Within HSE06, Al on Si's site with added H near the interface of nitrided SiO2 on 4H-SiC(11-20) (2.1 Å into the 4H-SiC from interface 1) (remark: one site in one model; one charge is only metastable; its depth differs with its charge; this method missed its lab check) is found to have a 0/-2 trap level above the valence band edge of 4H-SiC of 3.56 eV.